Calculated properties

CuAu-ordered GaAlAs2 in P-4m2, B on As's site, an ordered alloy, in the growth that favours it most, with chemical potentials relative to the elements of -0.09 eV for B and -0.9 eV for As by r2SCAN with HSE06 band edges (remark: not checked against measurements) -> defect formation energy of the -1 charge state for EF at the valence band edge 3.30 eV, defect formation energy of the -2 charge state for EF at the valence band edge 3.77 eV, formation energy (EF = Eg/2) 1.92 eV
BN in F-43m, Ta interstitial defect, with the pure elements as reservoirs by DFT-HSE06 (remark: a lower state may be missing; an unsure finite-size correction; the guest may have taken a host atom's site; a hybrid suits this metal reservoir poorly; not checked against measurements) -> defect formation energy of the +5 charge state for EF at the valence band edge 11.22 eV
cubic Y2O3 in Ia-3, Ca-on-Y substitution, on the 8a site with 6 O neighbours at a mean 2.28 Å, in the growth that favours it most, with chemical potentials relative to the elements of -5.31 eV for Ca and -8.04 eV for Y by r2SCAN with HSE06 band edges (remark: not checked against measurements) -> defect formation energy of the +1 charge state for EF at the valence band edge 1.72 eV, defect formation energy of the -1 charge state for EF at the valence band edge 2.58 eV, formation energy (EF = Eg/2) -0.25 eV
cubic SrTiO3 in Pm-3m, Ru on Sr's site, in the growth that favours it most, with chemical potentials relative to the elements of 0 eV for Ru and -5.46 eV for Sr by r2SCAN with HSE06 band edges (remark: not checked against measurements) -> defect formation energy of the -2 charge state for EF at the valence band edge 8.49 eV, formation energy (EF = Eg/2) 1.38 eV
sphalerite ZnSe, As-on-Se substitution, in the growth that favours it most, with chemical potentials relative to the elements of -0.22 eV for As and -1.48 eV for Se by r2SCAN with HSE06 band edges + a polaron self-interaction correction (remark: not checked against measurements) -> defect formation energy of the 0 charge state for EF at the valence band edge 0.98 eV
YAG (Y3Al5O12) in Ia-3d, Zn-on-Al substitution, on the 24d site with 4 O neighbours at a mean 1.77 Å, in the growth that favours it most, with chemical potentials relative to the elements of -2.19 eV for Zn and -6.85 eV for Al by r2SCAN with HSE06 band edges + a polaron self-interaction correction (remark: not checked against measurements) -> defect formation energy of the 0 charge state for EF at the valence band edge 1.67 eV
wurtzite BeO in P63mc, As on O's site, with the pure elements as reservoirs by DFT-HSE06 (remark: not checked against measurements) -> defect formation energy of the -1 charge state for EF at the valence band edge 17.09 eV
Dy2O3 in Ia-3, Mo interstitial defect, with the pure elements as reservoirs by DFT-HSE06 (remark: a lower state may be missing; an unsure finite-size correction; a hybrid suits this metal reservoir poorly; the guest's 4f shell is frozen; not checked against measurements) -> defect formation energy of the +6 charge state for EF at the valence band edge -8.07 eV
alpha-Al2O3, Pd interstitial defect, with the pure elements as reservoirs by DFT-HSE06 (remark: a lower state may be missing; the guest may have taken a host atom's site; a hybrid suits this metal reservoir poorly; not checked against measurements) -> defect formation energy of the +4 charge state for EF at the valence band edge -2.46 eV, defect formation energy of the +3 charge state for EF at the valence band edge -0.93 eV
2H-MoS2, Pt-on-Mo substitution, in the growth that favours it most, with chemical potentials relative to the elements of -1.33 eV for Pt and -2.97 eV for Mo by r2SCAN+rVV10 with HSE06 band edges (remark: not checked against measurements) -> defect formation energy of the +1 charge state for EF at the valence band edge 3.20 eV, defect formation energy of the 0 charge state for EF at the valence band edge 3.37 eV, defect formation energy of the -1 charge state for EF at the valence band edge 4.11 eV, defect formation energy of the -2 charge state for EF at the valence band edge 5.46 eV, formation energy (EF = Eg/2) 3.37 eV
ordered Sc0.125Al0.875N in Cm, Sb-on-Al substitution, an ordered alloy, on the 2a site with 4 N neighbours at a mean 1.91 Å, in the growth that favours it most, with chemical potentials relative to the elements of 0 eV for Sb and -2.23 eV for Al by r2SCAN with HSE06 band edges (remark: the host itself is unstable; the chemical potentials are unsure; an unsure finite-size correction; not checked against measurements) -> defect formation energy of the -4 charge state for EF at the valence band edge 24.11 eV
2H-WS2 in P63/mmc, Mn interstitial defect, in the growth that favours it most, with chemical potentials relative to the elements of -0.96 eV for Mn by r2SCAN+rVV10 with HSE06 band edges (remark: a lower state may be missing; not checked against measurements) -> defect formation energy of the +2 charge state for EF at the valence band edge 0.86 eV, defect formation energy of the +1 charge state for EF at the valence band edge 1.85 eV, defect formation energy of the 0 charge state for EF at the valence band edge 3.02 eV, defect formation energy of the -2 charge state for EF at the valence band edge 6.29 eV, defect formation energy of the -3 charge state for EF at the valence band edge 8.21 eV, formation energy (EF = Eg/2) 2.44 eV
WO3 in P21/c, Gd-on-W substitution, in the growth that favours it most, with chemical potentials relative to the elements of -8.69 eV for Gd and -5.96 eV for W by r2SCAN with HSE06 band edges (remark: the guest's 4f shell is frozen; not checked against measurements) -> defect formation energy of the -3 charge state for EF at the valence band edge 10.05 eV, formation energy (EF = Eg/2) 5.39 eV
zinc-blende InAs, Ge-on-In substitution, in the growth that favours it most, with chemical potentials relative to the elements of -0.04 eV for Ge and -0.66 eV for In by r2SCAN+rVV10 with HSE06 band edges (remark: not checked against measurements) -> defect formation energy of the +1 charge state for EF at the valence band edge -0.15 eV, formation energy (EF = Eg/2) 0.06 eV
ZnInGaO4 in R3m, Ba on Ga's site, in the growth that favours it most, with chemical potentials relative to the elements of -5.24 eV for Ba and -3.76 eV for Ga by r2SCAN with HSE06 band edges (remark: not converged with the cell's size; not checked against measurements) -> defect formation energy of the +1 charge state for EF at the valence band edge 5.37 eV, defect formation energy of the 0 charge state for EF at the valence band edge 4.50 eV, defect formation energy of the -1 charge state for EF at the valence band edge 5.82 eV, formation energy (EF = Eg/2) 4.31 eV
t-ZrO2, Pd-on-Zr substitution, with the pure elements as reservoirs by DFT-HSE06 (remark: a hybrid suits this metal reservoir poorly; not checked against measurements) -> defect formation energy of the -4 charge state for EF at the valence band edge 24.61 eV
rhombohedral Sb2Te3, Ge-on-Te substitution, on the 6c site with 3 Sb neighbours at a mean 3.00 Å, in the growth that favours it most, with chemical potentials relative to the elements of 0 eV for Ge and -0.22 eV for Te by r2SCAN+rVV10 with HSE06 band edges + a hydrogenic model with r2SCAN's band mass (remark: an unsure finite-size correction; not checked against measurements) -> defect formation energy of the 0 charge state for EF at the valence band edge 1.12 eV, defect formation energy of the -1 charge state for EF at the valence band edge 1.12 eV
MgO in Fm-3m, Se on O's site, in the growth that favours it most, with chemical potentials relative to the elements of -0.04 eV for Se and -3.04 eV for O by r2SCAN with HSE06 band edges (remark: an unsure finite-size correction; not checked against measurements) -> defect formation energy of the +4 charge state for EF at the valence band edge 2.05 eV, defect formation energy of the +3 charge state for EF at the valence band edge 2.42 eV
rhombohedral GeTe, C-on-Te substitution, in the growth that favours it most, with chemical potentials relative to the elements of 0 eV for C and -0.08 eV for Te by r2SCAN+rVV10 with HSE06 band edges + a hydrogenic model with r2SCAN's band mass (remark: not checked against measurements) -> defect formation energy of the 0 charge state for EF at the valence band edge 3.62 eV, defect formation energy of the -1 charge state for EF at the valence band edge 3.62 eV
α-quartz GeO2 in P3121, Mg on Ge's site, in the growth that favours it most, with chemical potentials relative to the elements of -5.38 eV for Mg and -3.08 eV for Ge by r2SCAN with HSE06 band edges (remark: not checked against measurements) -> defect formation energy of the +3 charge state for EF at the valence band edge -0.93 eV, defect formation energy of the +1 charge state for EF at the valence band edge 3.34 eV, defect formation energy of the 0 charge state for EF at the valence band edge 5.50 eV, defect formation energy of the -2 charge state for EF at the valence band edge 10.54 eV
4H-SiC in P63mc, Ru on Si's site, on the 2b site with 4 C neighbours at a mean 1.89 Å, in the growth that favours it most, with chemical potentials relative to the elements of -0.73 eV for Ru and -0.59 eV for Si by r2SCAN with HSE06 band edges (remark: an unsure finite-size correction; not checked against measurements) -> defect formation energy of the -3 charge state for EF at the valence band edge 14.13 eV
ordered Hf0.5Zr0.5O2 in Cmmm, Si interstitial defect, in the growth that favours it most, with chemical potentials relative to the elements of -0.02 eV for Si by r2SCAN with HSE06 band edges (remark: a lower state may be missing; the host itself is unstable; the chemical potentials are unsure; an unsure finite-size correction; not checked against measurements) -> defect formation energy of the +4 charge state for EF at the valence band edge -12.17 eV, formation energy (EF = Eg/2) -1.57 eV
YAl3N4 in Cm, Na interstitial defect, an ordered alloy, in the growth that favours it most, with chemical potentials relative to the elements of 0 eV for Na by r2SCAN with HSE06 band edges (remark: a lower state may be missing; not checked against measurements) -> defect formation energy of the +1 charge state for EF at the valence band edge -1.02 eV, formation energy (EF = Eg/2) 0.84 eV
zinc-blende CdS in F-43m, Ag on Cd's site, in the growth that favours it most, with chemical potentials relative to the elements of -0.17 eV for Ag and -1.58 eV for Cd by r2SCAN with HSE06 band edges (remark: not checked against measurements) -> defect formation energy of the +2 charge state for EF at the valence band edge 1.25 eV, defect formation energy of the -1 charge state for EF at the valence band edge 1.78 eV, formation energy (EF = Eg/2) 0.73 eV
alpha-GeSe in Pnma, N-on-Se substitution, in the growth that favours it most, with chemical potentials relative to the elements of -1.03 eV for N and -0.45 eV for Se by r2SCAN+rVV10 with HSE06 band edges (remark: not checked against measurements) -> defect formation energy of the +1 charge state for EF at the valence band edge 2.43 eV, defect formation energy of the -1 charge state for EF at the valence band edge 2.61 eV, formation energy (EF = Eg/2) 1.93 eV
rutile TiO2, Co interstitial defect, in the growth that favours it most, with chemical potentials relative to the elements of 0 eV for Co by r2SCAN with HSE06 band edges (remark: a lower state may be missing; not checked against measurements) -> defect formation energy of the +4 charge state for EF at the valence band edge -6.99 eV, defect formation energy of the +3 charge state for EF at the valence band edge -6.25 eV, defect formation energy of the +2 charge state for EF at the valence band edge -4.03 eV, defect formation energy of the +1 charge state for EF at the valence band edge -1.46 eV, formation energy (EF = Eg/2) -1.18 eV
alpha-Ga2O3, Cu-on-Ga substitution, with the pure elements as reservoirs by DFT-HSE06 (remark: not checked against measurements) -> defect formation energy of the -2 charge state for EF at the valence band edge 10.92 eV
tellurobismuthite (Bi2Te3), C interstitial defect, in the growth that favours it most, with chemical potentials relative to the elements of 0 eV for C by r2SCAN+rVV10 with HSE06 band edges (remark: a lower state may be missing; not checked against measurements) -> defect formation energy of the -2 charge state for EF at the valence band edge 5.33 eV, formation energy (EF = Eg/2) 4.49 eV
ordered GeSe0.75S0.25 in P-1, Hf-on-Ge substitution, an ordered alloy, on the 2i site with 1 S + 2 Se neighbours at a mean 2.53 Å, in the growth that favours it most, with chemical potentials relative to the elements of -4.21 eV for Hf and 0 eV for Ge by r2SCAN+rVV10 with HSE06 band edges (remark: a lower state may be missing; not checked against measurements) -> defect formation energy of the +2 charge state for EF at the valence band edge 1.76 eV, defect formation energy of the +1 charge state for EF at the valence band edge 2.49 eV, formation energy (EF = Eg/2) 3.21 eV
wurtzite GaN in P63mc, Zr-on-Ga substitution, in the growth that favours it most, with chemical potentials relative to the elements of -2.61 eV for Zr and 0 eV for Ga by r2SCAN with HSE06 band edges (remark: not checked against measurements) -> defect formation energy of the +1 charge state for EF at the valence band edge -0.89 eV, formation energy (EF = Eg/2) 0.72 eV
zircon (ZrSiO4), Cl-on-O substitution, in the growth that favours it most, with chemical potentials relative to the elements of -2.02 eV for Cl and -4.53 eV for O by r2SCAN with HSE06 band edges (remark: not converged with the cell's size; not checked against measurements) -> defect formation energy of the +1 charge state for EF at the valence band edge -1.17 eV, defect formation energy of the 0 charge state for EF at the valence band edge 4.13 eV, defect formation energy of the -1 charge state for EF at the valence band edge 8.84 eV, formation energy (EF = Eg/2) 2.06 eV
ordered InAs0.25P0.75 in P-43m, N interstitial defect, an ordered alloy, in the growth that favours it most, with chemical potentials relative to the elements of -1.03 eV for N by r2SCAN+rVV10 with HSE06 band edges (remark: a lower state may be missing; not checked against measurements) -> defect formation energy of the +3 charge state for EF at the valence band edge 3.63 eV, defect formation energy of the +2 charge state for EF at the valence band edge 3.02 eV, defect formation energy of the +1 charge state for EF at the valence band edge 2.87 eV, defect formation energy of the 0 charge state for EF at the valence band edge 3.23 eV, defect formation energy of the -1 charge state for EF at the valence band edge 4.53 eV, formation energy (EF = Eg/2) 3.23 eV